At the PBEsol on HSE06 geometries level, an O vacancy (charge +2; 2.4 Å into the amorphous InGaZnO4 from the interface; nearest its centre are O at 2.1 Å, In at 2.2 Å and O at 2.4 Å) in a stack of a-HfO2 on a-InGaZnO4 (remark: atoms' shifts narrowly missed their lab check; one small model of the interface; includes a wider rearrangement of the stack; atoms move off their sites) shows a defect-induced initial-state ΔE_B(Ga 2p) for one atom at a distance of 3.4 Å from the defect center of 0.48 eV, an initial-state O 1s core-electron binding energy shift (ΔCEBE) induced by the defect on one atom lying 3.5 Å from its centre, the lower in value of 2 classes at that radius of -0.31 eV, an initial-state ΔBE(O 1s) due to the defect (single atom, higher ΔBE of 2 site types 3.5 Å from defect center) of -0.20 eV, a defect-induced initial-state ΔE_B(Ga 2p) for one atom at a distance of 3.5 Å from the defect center of 0.23 eV, a defect-induced initial-state ΔE_B(In 3d) for one atom at a distance of 3.6 Å from the defect center of -0.08 eV and a defect-induced initial-state ΔE_B(Zn 2p) for one atom at a distance of 3.6 Å from the defect center of 0.46 eV.

According to PBEsol on HSE06 geometries, a Ga dangling bond (backed by three N) with added Cl (charge 0; 0.1 Å into the GaN from the interface at the Ga face (0001) of GaN; nearest its centre are Cl at 1.1 Å, Ga at 1.1 Å and N at 2.2 Å) in a stack of Al2SiO5 on GaN(0001) (remark: atoms' shifts narrowly missed their lab check; one small model of the interface; includes a wider rearrangement of the stack) has a defect-induced initial-state ΔE_B(Ga 2p) for one atom at a distance of 3.1 Å from the defect center of 0.35 eV, a defect-induced initial-state ΔE_B(O 1s) for one atom at a distance of 3.2 Å from the defect center of 0.24 eV, an initial-state O 1s core-electron binding energy shift (ΔCEBE) induced by the defect on one atom lying 3.3 Å from its centre, the lower in value of 2 classes at that radius of -0.48 eV, an initial-state ΔBE(O 1s) due to the defect (single atom, higher ΔBE of 2 site types 3.3 Å from defect center) of -0.12 eV, a defect-induced initial-state ΔE_B(Al 2p) for one atom at a distance of 3.5 Å from the defect center of 1.27 eV and a defect-induced initial-state ΔE_B(Ga 2p) for one atom at a distance of 3.5 Å from the defect center of 0.43 eV.